Within r2SCAN, vacancy-mediated migration of Cd in HfN (hafnium nitride) [Fm3̄m] (N sublattice, paired with V_N, rich limits at the elemental references or the onset of spontaneous vacancy formation, other compounds not considered) (remark: this method missed its lab check; diffusion in real samples may be far faster) is found to have an activation energy of diffusion with equilibrium vacancies (Hf-rich) of 2.91 eV and an activation energy of diffusion with equilibrium vacancies (N-rich) of 3.80 eV.
Vacancy-mediated migration of Re in WSi₂ (tungsten disilicide) [I4/mmm] (W sublattice, paired with V_W, rich limits at the elemental references or the onset of spontaneous vacancy formation, other compounds not considered) was studied in RPBE on r²SCAN geometries (remark: the same calculation in r2SCAN missed its lab check; may not be converged with the cell's size; a structure wasn't relaxed in its final electronic state; an upper bound; diffusion in real samples may be far faster), where its activation energy of diffusion with equilibrium vacancies (W-rich) equals 9.25 eV and its activation energy of diffusion with equilibrium vacancies (Si-rich) equals 8.34 eV.
Within RPBE on r²SCAN geometries, Bi migration by the vacancy mechanism in TiTaN2 [I41/amd] (an ordered alloy, on N's site, paired with a vacancy of N) (remark: the same calculation in r2SCAN missed its lab check; diffusion in real samples may be far faster) is found to have an activation energy of diffusion with equilibrium vacancies (against N2) of 3.18 eV.
Vacancy-mediated migration of Al in NbSi₂ (niobium disilicide) [P6₂22] (Si sublattice, paired with V_Si, rich limits at the elemental references or the onset of spontaneous vacancy formation, other compounds not considered) was studied in PBEsol on r²SCAN geometries (remark: the same calculation in r2SCAN missed its lab check; diffusion in real samples may be far faster), where its activation energy of diffusion with equilibrium vacancies (Nb-rich) equals 2.60 eV and its activation energy of diffusion with equilibrium vacancies (Si-rich) equals 3.59 eV.